Computed values

ωB97M(2) with measured sublimation enthalpies run on reaction RhF6(g) + 3 [AlH(CH3)2]2(g) → Rh(s) + 1/2 Al(CH3)3(g) + 5 Al(CH3)2F(g) + 1/2 Al(CH3)F2(g) + 3 H2(g) (remark: the same calculation in ωB97M-V missed its lab check) finished: ΔH_298K for the reaction = -16.48 eV
ωB97M(2) with measured sublimation enthalpies run on reaction Mo(acac)3(g) + 7/3 BH3(g) → Mo(s) + 7/3 BH2OC(CH3)(CHC(CH3)(O))(g) + 4/3 C2H4(g) + 2/3 CO2(g) + 5/6 H2(g), acac: acetylacetonate (remark: the same calculation in ωB97M-V missed its lab check) finished: ΔH_298K for the reaction = -2.91 eV